Calculated properties

compound, space group, case, functional, remark, result
YZnP, P-6m2, fixed YCuP cell, DFT-r2SCAN, doubtful, "direction-averaged Drude plasma frequency 1.991 eV; bare in-plane plasma frequency ω_p,ab 2.055 eV; Drude plasma frequency for light polarized along c 1.857 eV; ρ_0 × λ (∥ c) 69.29 10⁻¹⁶ Ω m²"
Al3N2As, I-4m2, -, DFT-PBEsol, doubtful, "direction-averaged Drude plasma frequency 2.006 eV; bare in-plane plasma frequency ω_p,ab 2.326 eV; bulk resistivity × MFP, directional mean 52.05 10⁻¹⁶ Ω m²; in-plane ρλ product 39.28 10⁻¹⁶ Ω m²"
SrAgSn3, I4mm, -, DFT-PBEsol, -, "direction-averaged Drude plasma frequency 4.911 eV; bare in-plane plasma frequency ω_p,ab 5.812 eV; Drude plasma frequency for light polarized along c 2.188 eV; bulk resistivity × MFP, directional mean 20.62 10⁻¹⁶ Ω m²; in-plane ρλ product 15.16 10⁻¹⁶ Ω m²; ρ_0 × λ (∥ c) 73.78 10⁻¹⁶ Ω m²"
PdCuIn4, I422, -, DFT-r2SCAN, -, "direction-averaged Drude plasma frequency 7.537 eV; bare in-plane plasma frequency ω_p,ab 7.662 eV; Drude plasma frequency for light polarized along c 7.279 eV; bulk resistivity × MFP, directional mean 9.741 10⁻¹⁶ Ω m²; in-plane ρλ product 9.653 10⁻¹⁶ Ω m²; ρ_0 × λ (∥ c) 9.921 10⁻¹⁶ Ω m²"
Hf3ZrC, Pm-3m, -, DFT-PBEsol, -, "direction-averaged Drude plasma frequency 4.093 eV; bulk resistivity × MFP, directional mean 10.10 10⁻¹⁶ Ω m²; Poisson's ratio (Voigt–Reuss–Hill average) 0.308; polycrystalline longitudinal sound velocity 4.484 km/s; polycrystalline shear wave velocity 2.361 km/s; Debye temperature from elastic constants 297.1 K"
Al5Y, P4/mmm, -, DFT-r2SCAN, -, "direction-averaged Drude plasma frequency 7.103 eV; bare in-plane plasma frequency ω_p,ab 8.299 eV; Drude plasma frequency for light polarized along c 3.690 eV; bulk resistivity × MFP, directional mean 9.026 10⁻¹⁶ Ω m²; in-plane ρλ product 6.964 10⁻¹⁶ Ω m²; ρ_0 × λ (∥ c) 22.15 10⁻¹⁶ Ω m²"
W2CuPt, P4/mmm, -, SOGGA, -, "direction-averaged Drude plasma frequency 6.350 eV; bare in-plane plasma frequency ω_p,ab 6.591 eV; Drude plasma frequency for light polarized along c 5.839 eV; bulk resistivity × MFP, directional mean 6.972 10⁻¹⁶ Ω m²; in-plane ρλ product 6.449 10⁻¹⁶ Ω m²; ρ_0 × λ (∥ c) 8.324 10⁻¹⁶ Ω m²"
Mg4IrCu, I422, -, DFT-r2SCAN, doubtful, "direction-averaged Drude plasma frequency 2.565 eV; bare in-plane plasma frequency ω_p,ab 2.525 eV"
La2PtAu, P4/mmm, -, DFT-r2SCAN, -, "direction-averaged Drude plasma frequency 5.638 eV; bare in-plane plasma frequency ω_p,ab 5.710 eV; Drude plasma frequency for light polarized along c 5.491 eV; bulk resistivity × MFP, directional mean 9.335 10⁻¹⁶ Ω m²; in-plane ρλ product 8.997 10⁻¹⁶ Ω m²; ρ_0 × λ (∥ c) 10.10 10⁻¹⁶ Ω m²"
Zr2Ag3, I4/mmm, -, DFT-PBEsol, -, "direction-averaged Drude plasma frequency 3.099 eV; bare in-plane plasma frequency ω_p,ab 3.332 eV; Drude plasma frequency for light polarized along c 2.570 eV; bulk resistivity × MFP, directional mean 14.31 10⁻¹⁶ Ω m²; in-plane ρλ product 12.02 10⁻¹⁶ Ω m²; ρ_0 × λ (∥ c) 23.12 10⁻¹⁶ Ω m²"
Nb2Mo3Al, R-3m, -, DFT-PBEsol, doubtful, direction-averaged Drude plasma frequency 4.215 eV; Drude plasma frequency for light polarized along c 3.862 eV
ScNi4Zn, F-43m, -, DFT-PBEsol, -, "direction-averaged Drude plasma frequency 3.917 eV; bulk resistivity × MFP, directional mean 11.66 10⁻¹⁶ Ω m²; Poisson's ratio (Voigt–Reuss–Hill average) 0.303; polycrystalline longitudinal sound velocity 5.961 km/s; polycrystalline shear wave velocity 3.166 km/s; Debye temperature from elastic constants 456.2 K"
TiNbGe, Pmm2, -, DFT-PBEsol, doubtful, direction-averaged Drude plasma frequency 3.383 eV
ZnY3N, Pm-3m, -, DFT-PBEsol, -, "direction-averaged Drude plasma frequency 2.695 eV; bulk resistivity × MFP, directional mean 20.92 10⁻¹⁶ Ω m²; Poisson's ratio (Voigt–Reuss–Hill average) 0.215; polycrystalline longitudinal sound velocity 5.599 km/s; polycrystalline shear wave velocity 3.373 km/s; Debye temperature from elastic constants 402.8 K"
LaAg2Sn2, I4/mmm, -, DFT-PBEsol, -, "direction-averaged Drude plasma frequency 3.898 eV; bare in-plane plasma frequency ω_p,ab 4.072 eV; Drude plasma frequency for light polarized along c 3.524 eV; bulk resistivity × MFP, directional mean 23.94 10⁻¹⁶ Ω m²; in-plane ρλ product 24.08 10⁻¹⁶ Ω m²; ρ_0 × λ (∥ c) 23.68 10⁻¹⁶ Ω m²"
SrGa3Si, I4mm, fixed SrAl3Si cell, DFT-PBEsol, -, "direction-averaged Drude plasma frequency 5.223 eV; bare in-plane plasma frequency ω_p,ab 6.042 eV; Drude plasma frequency for light polarized along c 2.973 eV; bulk resistivity × MFP, directional mean 17.11 10⁻¹⁶ Ω m²; in-plane ρλ product 13.66 10⁻¹⁶ Ω m²; ρ_0 × λ (∥ c) 34.62 10⁻¹⁶ Ω m²"
Zr2AgAl, Pmmm, -, DFT-PBEsol, doubtful, direction-averaged Drude plasma frequency 5.143 eV
AgAl5, C2/m, -, DFT-r2SCAN, doubtful, "direction-averaged Drude plasma frequency 9.214 eV; bulk resistivity × MFP, directional mean 7.270 10⁻¹⁶ Ω m²"
CaLuZn4, F-43m, -, DFT-PBEsol, -, "direction-averaged Drude plasma frequency 4.896 eV; bulk resistivity × MFP, directional mean 13.44 10⁻¹⁶ Ω m²; Poisson's ratio (Voigt–Reuss–Hill average) 0.231; polycrystalline longitudinal sound velocity 4.214 km/s; polycrystalline shear wave velocity 2.493 km/s; Debye temperature from elastic constants 313.1 K"
IrCu3, Pm-3m, -, DFT-PBEsol, -, "direction-averaged Drude plasma frequency 5.180 eV; bulk resistivity × MFP, directional mean 8.278 10⁻¹⁶ Ω m²; Poisson's ratio (Voigt–Reuss–Hill average) 0.362; polycrystalline longitudinal sound velocity 4.835 km/s; polycrystalline shear wave velocity 2.251 km/s; Debye temperature from elastic constants 328.9 K"
Al2NP, P-4m2, "[100] axis strained by -2.4%, remaining dimensions unchanged", DFT-PBEsol, -, "direction-averaged Drude plasma frequency 2.102 eV; bulk resistivity × MFP, directional mean 54.28 10⁻¹⁶ Ω m²; E_strain 5.173 meV per atom; σ (uniaxial, tension positive) -4.760 GPa"
CaLaIr, I4mm, fixed CaLaNi cell, DFT-PBEsol, -, "direction-averaged Drude plasma frequency 2.733 eV; bare in-plane plasma frequency ω_p,ab 3.220 eV; bulk resistivity × MFP, directional mean 29.54 10⁻¹⁶ Ω m²; in-plane ρλ product 22.59 10⁻¹⁶ Ω m²"
ScZrRuCu, F-43m, -, DFT-PBEsol, -, "direction-averaged Drude plasma frequency 4.552 eV; bulk resistivity × MFP, directional mean 10.64 10⁻¹⁶ Ω m²; Poisson's ratio (Voigt–Reuss–Hill average) 0.358; polycrystalline longitudinal sound velocity 5.235 km/s; polycrystalline shear wave velocity 2.460 km/s; Debye temperature from elastic constants 323.4 K"
NbW2Mo, F-43m, -, DFT-PBEsol, -, "direction-averaged Drude plasma frequency 7.452 eV; bulk resistivity × MFP, directional mean 7.833 10⁻¹⁶ Ω m²; Poisson's ratio (Voigt–Reuss–Hill average) 0.306; polycrystalline longitudinal sound velocity 5.525 km/s; polycrystalline shear wave velocity 2.922 km/s; Debye temperature from elastic constants 386.2 K"